gas-phase dissociative ionization e⁻ + Ga(NEt2)2 → Ga(NEt2)⁺ + NEt2 + 2 e⁻ by PBE0-D3(BJ)//ωB97X-D3(BJ) (remark: not checked against measurements) → minimum energy thermochemically required for the reaction at 0 K 8.08 eV
the gas-phase dissociative ionization e⁻ + CoBr(CO)3 → CoBr(CO)2⁺ + CO + 2 e⁻ by r2SCAN-D4//ωB97X-D3(BJ) (remark: not checked against measurements; a ground state's spin is unsure) → minimum energy thermochemically required for the reaction at 0 K 10.23 eV
gas-phase ion-pair formation e⁻ + CMe4 → CH2tBu⁺ (rearranged) + H⁻ + e⁻, parent molecule: neopentane by PBE0-D3(BJ)//ωB97X-D3(BJ) (remark: not checked against measurements) → minimum energy thermochemically required for the reaction at 0 K 10.03 eV
reaction WF3(NH2)(g) + e⁻ → WF2(NH2)⁻(g) + F(g) by PBE0-D3(BJ)//ωB97X-D3(BJ) (remark: not checked against measurements) → minimum energy thermochemically required for the reaction at 0 K 4.30 eV
gas-phase reaction e + GeF3Br → GeF3 + Br⁺ + 2e by r2SCAN-D4//ωB97X-D3(BJ) (remark: not checked against measurements) → minimum energy thermochemically required for the reaction at 0 K 15.18 eV
electron-impact dissociative attachment of MoBr2(CO) gas forming MoBr(CO) and Br⁻ by PBE0-D3(BJ)//ωB97X-D3(BJ) (remark: not checked against measurements) → minimum energy thermochemically required for the reaction at 0 K -0.27 eV
the gas-phase ion-pair formation e⁻ + SeOF2 → SeOF⁺ + F⁻ + e⁻ by PBE0-D3(BJ)//ωB97X-D3(BJ) (remark: not checked against measurements) → minimum energy thermochemically required for the reaction at 0 K 10.37 eV
electron-impact fragmentation of GeH(OH)2 gas into the positive ion GeH(OH)⁺ and the negative ion OH⁻ by r2SCAN-D4//ωB97X-D3(BJ) (remark: not checked against measurements) → minimum energy thermochemically required for the reaction at 0 K 10.15 eV
gas-phase dissociative electron attachment e⁻ + SiHMe2 → SiHMe⁻ + CH3 by B2GP-PLYP-D3(BJ)//ωB97X-D3(BJ) (remark: not checked against measurements) → minimum energy thermochemically required for the reaction at 0 K 2.08 eV
gas-phase dissociative ionization e⁻ + W(NtBu)2(NMe2)2 → W(NtBu)2(NMe2) + NMe2⁺ + 2 e⁻ by B2GP-PLYP-D3(BJ)//ωB97X-D3(BJ) (remark: not checked against measurements; a ground state's spin is unsure; the ion is taken intact, though it has a lower isomer) → minimum energy thermochemically required for the reaction at 0 K 12.69 eV
the gas-phase dissociative electron attachment e⁻ + PHCl → PCl + H⁻ by B2GP-PLYP-D3(BJ)//ωB97X-D3(BJ) (remark: not checked against measurements) → minimum energy thermochemically required for the reaction at 0 K 2.45 eV
gas-phase dissociative ionization e⁻ + Hf(OMe)4(CO) → Hf(OMe)3(CO) + OCH3⁺ (rearranged) + 2 e⁻ by ωB97M-V//ωB97X-D3(BJ) (remark: not checked against measurements) → minimum energy thermochemically required for the reaction at 0 K 11.69 eV